Calculations on a CoCuSi2(1 0 0) slab (space group #31) (slab thickness = 10.2 Å) with rSCAN yield a density of states N(E) averaged over approximately EF ± 0.2 eV of 0.435 states/eV per atom.
With DFT-PBEsol, we obtain for the point defect Au_Co in hcp cobalt (2.78% Au doping) a density of states N(E) averaged over approximately EF ± 0.4 eV of 0.957 states/eV per atom, a spin polarization near the Fermi level of -53.98 %, a total magnetization of the cell of 56 μB and a maximum spin magnetic moment on a single atom of 1.622 μB.